{"formula": "Rb2TeI2Br4", "sg": "I4/m", "xc": "r²SCAN+rVV10", "computed band gap [eV]": 1.86}
{"formula": "trigonal Cs2SnF6", "sg": "P-3m1", "xc": "HSE", "computed band gap [eV]": 8.05}
{"formula": "Cs3CeY2Se6", "sg": "C2/m", "xc": "HSE", "computed band gap [eV]": 2.71}
{"formula": "C17H13BF2N2O", "sg": "P-1", "xc": "HSE", "computed band gap [eV]": 2.48}
{"formula": "rhombohedral Li4Sc3SbS8", "sg": "R-3m", "xc": "HSE", "computed band gap [eV]": 1.79}
{"formula": "hexagonal CsRbK4Bi2", "sg": "P-6m2", "xc": "r²SCAN+rVV10", "computed band gap [eV]": 0.09}
{"formula": "monoclinic CrRh2Te4", "sg": "C2/m", "xc": "HSE", "computed band gap [eV]": 0.00}
{"formula": "trigonal NaBaLaCl6", "sg": "P-31c", "xc": "HSE", "computed band gap [eV]": 6.64}
{"formula": "monoclinic C7H15ClN2O", "sg": "P2_1", "xc": "HSE", "computed band gap [eV]": 6.69}
{"formula": "monoclinic RbEuGeS4", "sg": "P2_1", "xc": "HSE", "computed band gap [eV]": 0.84}
{"formula": "tetragonal CaTc2F11", "sg": "I4/mcm", "xc": "r²SCAN", "computed band gap [eV]": 0.00}
{"formula": "W2SeS3", "sg": "Pm", "xc": "GW (G0W0 from r²SCAN)", "computed band gap [eV]": 1.53}